First-principles data

## Ga₃Se₄ [R3̄m]
r2SCAN results
density of states within about 0.2 eV of the Fermi level: 0.162 states/eV per atom

## V₄Cr [R3̄m], [0001] axis strained uniaxially by -2%
SCAN results
density of states within about 0.2 eV of the Fermi level: 1.429 states/eV per atom

## Ba₂Cu₂NiO₂Se₂ [I4/mmm]
HSE06 results
remark: doubtful: the run may have ended in a false, metastable or unconverged electronic or spin state
density of states within about 0.2 eV of the Fermi level: 0.155 states/eV per atom
spin polarisation near the Fermi level: 22.58 %
largest spin moment on one atom: 0.281 μB

## Ag₇Cu [Fm3̄m]
BEEF-vdW results
density of states within about 0.2 eV of the Fermi level: 0.299 states/eV per atom
shear modulus (Hill average): 32.77 GPa
Young's modulus (Hill average): 86.50 GPa
elastic constant C11: 104.2 GPa
elastic constant C12: 67.94 GPa
elastic constant C44: 48.64 GPa